Computed values

[DFT (r2SCAN)] amorphous In-Ga mixed oxide with a molar In-to-Ga ratio of 2:1, In atom (bonded to 6 O; 2.46 Å from the defect) at an O vacancy holding two H (charge +2; as one H on metal and a hydroxyl; the missing O was bonded to 1 In and 2 Ga; nearest metals Ga at 2.0 Å, Ga at 2.1 Å, In at 2.4 Å, In at 3.0 Å and Ga at 3.7 Å) (remark: such values missed their lab check, which had only other elements; a learned potential made the glass): ¹¹⁵In nuclear quadrupole coupling constant (C_Q) = -222 MHz, electric field gradient asymmetry parameter = 0.58
[HSE06 on r2SCAN geometries] amorphous In-Zn mixed oxide with a molar In-to-Zn ratio of 5:1, In atom (bonded to 5 O; 3.84 Å from the defect) at interstitial H (charge -1; as a hydroxyl; nearest metals Zn at 2.5 Å, Zn at 2.7 Å, In at 2.8 Å, In at 2.8 Å and In at 2.9 Å) (remark: such values missed their lab check, which had only other elements; a learned potential made the glass; it may ionize in a larger cell; metals trap two of the electrons, and in HSE06 such forms are almost never as stable as charge +1; the sign means little, as η is near 1): ¹¹⁵In nuclear quadrupole coupling constant (C_Q) = 151 MHz
[DFT (r2SCAN)] amorphous In-Ga mixed oxide with a molar In-to-Ga ratio of 3:1, In atom (bonded to 5 O; 3.98 Å from the defect) at interstitial H (charge +1; as a hydroxyl; nearest metals In at 2.5 Å, In at 2.7 Å, In at 2.9 Å, In at 3.0 Å and In at 3.1 Å) (remark: such values missed their lab check, which had only other elements; a learned potential made the glass; the sign means little, as η is near 1): ¹¹⁵In nuclear quadrupole coupling constant (C_Q) = -181 MHz, electric field gradient asymmetry parameter = 0.96
[LAK on r2SCAN geometries] amorphous In-Ga-Zn oxide (In:Ga:Zn = 3:2:1), In atom (bonded to 4 O; to 5 O without the defect; 2.33 Å from the defect) at an O vacancy holding two H (charge +2; as one H on metal and a hydroxyl; the missing O was bonded to 1 In, 1 Ga and 1 Zn; nearest metals Zn at 1.9 Å, Ga at 1.9 Å, In at 2.3 Å, Ga at 3.3 Å and In at 3.7 Å) (remark: such values missed their lab check, which had only other elements; a learned potential made the glass): ¹¹⁵In nuclear quadrupole coupling constant (C_Q) = -207 MHz
[LAK on r2SCAN geometries] amorphous In-Ga-Zn oxide (In:Ga:Zn = 10:1:1), In atom (neighbours O at 2.10, 2.17, 2.18, 2.20, 2.33 and 2.49 Å; nearest metal Zn at 3.01 Å; 2.93 Å from the defect) at interstitial H (charge +1; as a hydroxyl; nearest metals Zn at 2.5 Å, In at 2.8 Å, In at 2.9 Å, In at 3.0 Å and In at 3.0 Å) (remark: such values missed their lab check, which had only other elements; a learned potential made the glass; the structure isn't a minimum in HSE06; includes a lasting rearrangement of the glass): ¹¹⁵In nuclear quadrupole coupling constant (C_Q) = 129 MHz, electric field gradient asymmetry parameter = 0.67
[LAK on r2SCAN geometries] amorphous oxide with a metal composition of In:Ga:Zn = 4:2:3, In atom (bonded to 6 O; 3.73 Å from the defect) at an O vacancy holding one H (charge -1; as H on metal; the missing O was bonded to 3 In and 1 Zn; nearest metals In at 2.0 Å, In at 2.0 Å, Zn at 2.3 Å, In at 2.7 Å and Zn at 3.2 Å) (remark: such values missed their lab check, which had only other elements; a learned potential made the glass; it may ionize in a larger cell; metals trap two of the electrons, and in HSE06 such forms are almost never as stable as charge +1): ¹¹⁵In nuclear quadrupole coupling constant (C_Q) = -206 MHz
[HSE06 on r2SCAN geometries] amorphous In2O3, In atom (bonded to 5 O at 2.07 to 2.37 Å), defect-free, quenched sample 5 (remark: such values missed their lab check, which had only other elements; a learned potential made the glass): ¹¹⁵In nuclear quadrupole coupling constant (C_Q) = -215 MHz
[DFT (r2SCAN)] amorphous In-Zn mixed oxide with a molar In-to-Zn ratio of 1:3, In atom (bonded to 5 O; 2.92 Å from the defect) at interstitial H (charge -1; as a hydroxyl; nearest metals Zn at 2.4 Å, Zn at 2.4 Å, Zn at 2.7 Å, Zn at 2.8 Å and Zn at 2.9 Å) (remark: such values missed their lab check, which had only other elements; a learned potential made the glass; it may ionize in a larger cell; metals trap two of the electrons, and in HSE06 such forms are almost never as stable as charge +1; includes a lasting rearrangement of the glass): ¹¹⁵In nuclear quadrupole coupling constant (C_Q) = 148 MHz, electric field gradient asymmetry parameter = 0.61
[LAK on r2SCAN geometries] amorphous oxide with a metal composition of In:Ga:Zn = 5:1:6, In atom (bonded to 5 O; to 6 O without the defect; 2.62 Å from the defect) at interstitial H (charge -1; as a hydroxyl; nearest metals In at 2.6 Å, In at 2.6 Å, In at 2.6 Å, Ga at 2.7 Å and Zn at 2.9 Å) (remark: such values missed their lab check, which had only other elements; a learned potential made the glass; it may ionize in a larger cell; metals trap two of the electrons, and in HSE06 such forms are almost never as stable as charge +1; includes a lasting rearrangement of the glass): ¹¹⁵In nuclear quadrupole coupling constant (C_Q) = -212 MHz
[DFT (r2SCAN)] amorphous oxide with a metal composition of In:Ga:Zn = 4:1:1, In atom (bonded to 5 O; to 6 O without the defect; 2.38 Å from the defect) at an O vacancy (charge 0; the missing O was bonded to 2 In, 1 Ga and 1 Zn; nearest metals Zn at 1.7 Å, Ga at 1.7 Å, In at 2.4 Å, In at 2.4 Å and Ga at 3.3 Å) (remark: such values missed their lab check, which had only other elements; a learned potential made the glass; the sign means little, as η is near 1): ¹¹⁵In nuclear quadrupole coupling constant (C_Q) = -143 MHz, electric field gradient asymmetry parameter = 0.92
[DFT (r2SCAN)] amorphous In-Zn mixed oxide with a molar In-to-Zn ratio of 1:2, In atom (bonded to 6 O at 2.11 to 2.27 Å) (the lower in coupling of 2 such), non-defective cell, melt-quench realization 3 (remark: such values missed their lab check, which had only other elements; a learned potential made the glass; the sign means little, as η is near 1): ¹¹⁵In nuclear quadrupole coupling constant (C_Q) = 61 MHz, electric field gradient asymmetry parameter = 0.95
[HSE06 on r2SCAN geometries] amorphous oxide with a metal composition of In:Ga:Zn = 5:1:3, In atom (bonded to 5 O; 2.75 Å from the defect) at interstitial H (charge +1; as a hydroxyl; nearest metals Zn at 2.3 Å, Zn at 2.4 Å, Zn at 2.6 Å, In at 2.8 Å and Zn at 3.0 Å) (remark: such values missed their lab check, which had only other elements; a learned potential made the glass): ¹¹⁵In nuclear quadrupole coupling constant (C_Q) = 194 MHz
[HSE06 on r2SCAN geometries] amorphous In-Ga-Zn oxide (In:Ga:Zn = 2:3:1), In atom (bonded to 5 O at 2.04 to 2.32 Å), defect-free, quenched sample 4 (remark: such values missed their lab check, which had only other elements; a learned potential made the glass): ¹¹⁵In nuclear quadrupole coupling constant (C_Q) = -58 MHz
[LAK on r2SCAN geometries] amorphous In-Zn mixed oxide with a molar In-to-Zn ratio of 2:1, In atom (bonded to 6 O; 3.44 Å from the defect) at interstitial H (charge -1; as H on metal; nearest metals In at 1.7 Å, Zn at 1.8 Å, In at 2.1 Å, In at 3.3 Å and In at 3.4 Å) (remark: such values missed their lab check, which had only other elements; a learned potential made the glass; usually not the lowest form at this charge): ¹¹⁵In nuclear quadrupole coupling constant (C_Q) = 136 MHz
[HSE06 on r2SCAN geometries] amorphous In-Ga-Zn oxide (In:Ga:Zn = 3:1:1), In atom (bonded to 5 O and 1 H; to 6 O without the defect; 1.85 Å from the defect) at an O vacancy with one H 2.9 Å away (charge -1; as H on metal; the missing O was bonded to 2 In, 1 Ga and 1 Zn; the metals nearest to the vacant site are In at 1.4 Å, Ga at 1.7 Å, In at 2.5 Å, Zn at 2.5 Å and In at 3.6 Å) (remark: such values missed their lab check, which had only other elements; a learned potential made the glass; metals trap two of the electrons, and in HSE06 such forms are almost never as stable as charge +1): ¹¹⁵In nuclear quadrupole coupling constant (C_Q) = 196 MHz
[HSE06 on r2SCAN geometries] amorphous In-Ga-Zn oxide (In:Ga:Zn = 1:3:6), In atom (with a share of the trapped electrons; neighbours O at 2.14, 2.16 and 2.26 Å; nearest metal Zn at 2.56 Å; 3.63 Å from the defect) at interstitial H (charge -1; as a hydroxyl; nearest metals Zn at 2.3 Å, Zn at 2.4 Å, Ga at 2.6 Å, Zn at 2.6 Å and In at 3.0 Å) (remark: such values missed their lab check, which had only other elements; a learned potential made the glass; metals trap two of the electrons, and in HSE06 such forms are almost never as stable as charge +1; includes a lasting rearrangement of the glass): ¹¹⁵In nuclear quadrupole coupling constant (C_Q) = 406 MHz, electric field gradient asymmetry parameter = 0.83
[LAK on r2SCAN geometries] amorphous In-Ga mixed oxide with a molar In-to-Ga ratio of 1:5, In atom (bonded to 6 O; 3.24 Å from the defect) at an O vacancy holding two H (charge +2; as one H on metal and a hydroxyl; the missing O was bonded to 3 Ga; nearest metals Ga at 1.8 Å, Ga at 2.1 Å, Ga at 2.1 Å, Ga at 3.1 Å and Ga at 3.6 Å) (remark: such values missed their lab check, which had only other elements; a learned potential made the glass): ¹¹⁵In nuclear quadrupole coupling constant (C_Q) = -313 MHz
[LAK on r2SCAN geometries] amorphous In-Zn mixed oxide with a molar In-to-Zn ratio of 1:1, In atom (bonded to 5 O; 2.09 Å from the defect) at an O vacancy (charge +2; the missing O was bonded to 1 In and 2 Zn; nearest metals Zn at 2.0 Å, In at 2.1 Å, Zn at 2.4 Å, Zn at 3.4 Å and Zn at 3.4 Å) (remark: such values missed their lab check, which had only other elements; a learned potential made the glass; includes a lasting rearrangement of the glass): ¹¹⁵In nuclear quadrupole coupling constant (C_Q) = -201 MHz
[LAK on r2SCAN geometries] amorphous oxide with a metal composition of In:Ga:Zn = 2:1:3, In atom (bonded to 5 O; 2.79 Å from the defect) at interstitial H (charge -1; as a hydroxyl; nearest metals Ga at 2.3 Å, Zn at 2.6 Å, Ga at 2.6 Å, In at 2.8 Å and In at 2.8 Å) (remark: such values missed their lab check, which had only other elements; a learned potential made the glass; metals trap two of the electrons, and in HSE06 such forms are almost never as stable as charge +1; includes a lasting rearrangement of the glass): ¹¹⁵In nuclear quadrupole coupling constant (C_Q) = 207 MHz
[DFT (r2SCAN)] amorphous oxide with a metal composition of In:Ga:Zn = 2:1:2, In atom (bonded to 6 O; 3.91 Å from the defect) at an O vacancy holding two H (charge 0; as two H on metals; the missing O was bonded to 2 In and 1 Zn; nearest metals Zn at 2.0 Å, In at 2.1 Å, Zn at 2.9 Å, In at 3.1 Å and Zn at 3.4 Å) (remark: such values missed their lab check, which had only other elements; a learned potential made the glass; includes a lasting rearrangement of the glass): ¹¹⁵In nuclear quadrupole coupling constant (C_Q) = 334 MHz, electric field gradient asymmetry parameter = 0.44
[HSE06 on r2SCAN geometries] amorphous InGaZnO4 (cooled at 3 K/ps), In atom (bonded to 5 O and 1 H; to 6 O without the defect; 1.94 Å from the defect) at an O vacancy holding one H (charge +1; as H on metal; the missing O was bonded to 2 In and 2 Zn; nearest metals Zn at 1.9 Å, In at 2.0 Å, Zn at 2.3 Å, In at 2.4 Å and Ga at 3.4 Å) (remark: such values missed their lab check, which had only other elements; a learned potential made the glass): ¹¹⁵In nuclear quadrupole coupling constant (C_Q) = 194 MHz
[DFT (r2SCAN)] amorphous oxide with a metal composition of In:Ga:Zn = 1:2:1, In atom (bonded to 5 O; 2.85 Å from the defect) at an O vacancy (charge 0; the missing O was bonded to 1 In and 2 Ga; nearest metals Ga at 1.6 Å, Ga at 1.6 Å, In at 2.9 Å, Ga at 3.1 Å and Zn at 3.1 Å) (remark: such values missed their lab check, which had only other elements; a learned potential made the glass): ¹¹⁵In nuclear quadrupole coupling constant (C_Q) = 360 MHz, electric field gradient asymmetry parameter = 0.39
[LAK on r2SCAN geometries] amorphous oxide with a metal composition of In:Ga:Zn = 2:1:1, In atom (bonded to 6 O; 2.88 Å from the defect) at interstitial H (charge +1; as a hydroxyl; nearest metals In at 2.5 Å, In at 2.5 Å, Ga at 2.5 Å, Ga at 2.5 Å and In at 2.9 Å) (remark: such values missed their lab check, which had only other elements; a learned potential made the glass): ¹¹⁵In nuclear quadrupole coupling constant (C_Q) = 219 MHz
[DFT (r2SCAN)] amorphous In-Ga mixed oxide with a molar In-to-Ga ratio of 1:1, In atom (bonded to 5 O at 2.11 to 2.21 Å), non-defective cell, melt-quench realization 8 (remark: such values missed their lab check, which had only other elements; a learned potential made the glass): ¹¹⁵In nuclear quadrupole coupling constant (C_Q) = 118 MHz, electric field gradient asymmetry parameter = 0.51